Within DFT (r2SCAN), a neutral Ge vacancy in La2GeS5 (Pbam) (32-atom cell) is found to have an average outward displacement of the defect's nearest neighbors of -0.188 Å and a maximum host-atom displacement Δr_max of 0.535 Å. The neutral La vacancy (3-fold site) in La₈Ge₅Sb (I4̄, no. 82) (28-atom cell, from the pure elements) was studied in MS2 (remark: doubtful: it includes the strain energy of another functional's geometry), where its ΔEf equals 3.1 eV. The neutral Co vacancy in W₂Ru₃Co₃ (P6̄m2, no. 187) (24-atom cell) was studied in DFT (r2SCAN), where its average outward displacement of the defect's nearest neighbors equals 0.005 Å and its maximum host-atom displacement Δr_max equals 0.074 Å. Within optB88-vdW, SrTa₄O₁₁ (P6₃22, no. 182) is found to have a theoretical largest energy gap near the Fermi level of 3.629 eV and a theoretical energy gap between occupied and unoccupied states of 3.629 eV.